Simulation summary

Task: estimate the DFT-PBEsol result for trigonal Na2Nb2Se3S (P3m1) (remark: without LO-TO splitting).
Answer: top zone-centre optical mode 386 1/cm

Q: What does MACE-MPA-0 (machine-learned potential) give for CoRu2Ni3GeSi5 (P4mm) (remark: without LO-TO splitting)?
A: The top zone-centre optical mode is 363 1/cm.

Task: estimate the MACE-MPA-0 (machine-learned potential) result for YCuNiGe2 (I-4m2) (remark: without LO-TO splitting).
Answer: top zone-centre optical mode 226 1/cm

Q: What does PET-OMat-S (machine-learned potential) give for LiTi2C (R-3m) (remark: without LO-TO splitting)?
A: The top zone-centre optical mode is 652 1/cm.

Task: estimate the PET-OMat-S (machine-learned potential) result for tetragonal FeRu5Si4 (P4/mmm) (remark: not the ground state; without LO-TO splitting).
Answer: top zone-centre optical mode 452 1/cm

Q: What does DFT-HSE06 give for rhombohedral LuSiO (R-3m) (remark: without LO-TO splitting)?
A: The top zone-centre optical mode is 475 1/cm.

Task: estimate the SevenNet-l3i5+D3(BJ) (machine-learned potential) result for Cd5Be2Se2Te5 (R3m) (remark: without LO-TO splitting).
Answer: top zone-centre optical mode 439 1/cm

Q: What does DFT-PBEsol give for rhombohedral ScRhH6 (R-3m) (remark: without LO-TO splitting)?
A: The top zone-centre optical mode is 1995 1/cm.

Task: estimate the HSEsol result for trigonal Mn6C (P-31m) (remark: without LO-TO splitting).
Answer: top zone-centre optical mode 767 1/cm

Q: What does PET-OMAD-S (machine-learned potential) give for Cu6Sn2BiSb (P-6m2) (remark: without LO-TO splitting)?
A: The top zone-centre optical mode is 197 1/cm.

Q: What does EAM (force field) give for tetragonal Co4Cu3 (I4/mmm) (remark: without LO-TO splitting)?
A: The top zone-centre optical mode is 297 1/cm.

Q: What does PET-OMat-S (machine-learned potential) give for rhombohedral La3Cu7Pd2 (R-3m) (remark: without LO-TO splitting)?
A: The top zone-centre optical mode is 200 1/cm.